Computed values

compound	system	theory	remark	²H NMR quadrupolar coupling parameter C_Q [MHz]	asymmetry η_Q of the quadrupole coupling tensor
amorphous indium gallium zinc oxide with an atomic ratio of In:Ga:Zn = 2:2:1	H atom (of a hydroxyl; nearest O at 0.977 and 1.81 Å; its O has In at 2.09 Å (which has 5 O), In at 2.28 Å (6 O)) at interstitial H (charge +1; as a hydroxyl; nearest metals In at 2.4 Å, In at 2.6 Å, Ga at 2.7 Å, In at 3.1 Å and In at 3.3 Å)	HSE06 on r2SCAN geometries	such values missed their lab check, which had only other elements; a learned potential made the glass; includes a lasting rearrangement of the glass	0.261	0.05